Calculated properties

Calculations on MgZn2(001) [C2/c] (7.2 Å thick film) with PBEsol yield a surface energy σ of 0.6 J/m2.
With PET-OMAD-S (machine-learned potential), we obtain for a neutral Si interstitial in Y3NiIn3Si2 [P31m] (27-atom supercell, referenced to the pure elements) a formation energy E_f of 2.4 eV.
Calculations on MgHg5SeTe5 [P1] with r²SCAN yield an a of 4.596 Å, a lattice constant b of 9.175 Å and a cell length c of 10.23 Å.
With r2SCAN+D4, we obtain for Te substituting for B (site 1 of 2) in Ga2AlB2As5 [Cm] (1 in 12) (remark: doubtful) a substitution energy of 2.4 eV.
With PET-OMAD-S (machine-learned potential), we obtain for Ag12Sn2BiSb [I4/mmm] a ΔEf of 0.0 eV per atom.
With LDA, we obtain for Zr2Sn3S5Se5 [Cm] (remark: doubtful: it includes the strain energy of another functional's geometry) a ΔEf of -0.8 eV per atom.
Calculations on ZrTi4Ir(100) [C2/m] (8.1 Å thick film) with BEEF-vdW yield a DOS within ~0.2 eV of EF of 1.431 states/eV per atom.
Calculations on the (001) surface of Ag4ZnIn2 [C2/m] (14.6 Å film) with r²SCAN (remark: doubtful) yield a DOS within ~0.2 eV of EF of 0.323 states/eV per atom.
Calculations on a neutral C-site vacancy (site 2 of 3) in Zr4NbC5 [R-3m] (30-atom supercell, referenced to the pure elements) with PBEsol yield a formation energy E_f of 0.9 eV.
Calculations on an I atom occupying a Se lattice site (site 2 of 5) in Hf5S3Se5Te2 [P3m1] (substitution level 1/15) with r2SCAN+D3(BJ) yield a DOS within ~0.4 eV of EF of 0.219 states/eV per atom.
Calculations on Sr2CoPtO6(100) [I4/m] (10.5 Å thick film) with HSE06 yield a net magnetization of 0.3 μ_B/atom.
Calculations on neutral H at an interstitial site in NbW6Mo5 [Immm] (24-atom supercell, referenced to the pure elements) with r²SCAN yield a formation energy E_f of 0.5 eV.
With HSE06, we obtain for Pb substituting for Zr in Zr2Ti3CrN6 [P-1] (1 in 4) (remark: doubtful: a reported test of magnetic order or of stability may not show what is said of it) a total spin moment per cell of 4.254 μB.
Calculations on BaBi2O6 [P-31m] with vdW-DF yield a me* of 0.43 m0.
Calculations on CaRu4Sn6(001) [I-42m] (9.8 Å thick film) with PBEsol yield a surface energy σ of 1.5 J/m2.
With r2SCAN+rVV10, we obtain for NiPt3O8 [P-3m1] (remark: doubtful) a me* of 1.89 m0.